Simulation summary

N on O's site next to Ti on Zr's site in monoclinic ZrO2 (P21/c) (charge +2, spin 1/2, on the O site with 3 Zr at a mean 2.09 Å, about C1 symmetry, nucleus: Zr with 7 O at 2.02 to 2.29 Å, 3.07 Å from the atom with the most spin) was studied in HSE06 hybrid DFT (remark: hardly checked against measurements for such a metal; the isotropic part is numerically unsure by about 3 MHz; the isotropic part lacks core polarization), where its a_iso(⁹¹Zr) equals -20.4 MHz.

Within HSE06 hybrid DFT, the nitrogen-aluminum pair (NO–AlZr) in ordered Hf0.5Zr0.5O2 (Pc, no. 7) (polar orthorhombic phase, Hf and Zr in alternate (001) planes, charge -1, spin 1/2, on the O site with 1 Hf and 2 Zr at a mean 2.11 Å, about C1 symmetry, nucleus: Zr with 6 O at 2.02 to 2.35 Å and 1 N at 2.25 Å, 2.25 Å from the atom with the most spin) (remark: the isotropic part is numerically unsure by about 3 MHz; the isotropic part lacks core polarization) is found to have an a_iso(⁹¹Zr) of 11.0 MHz.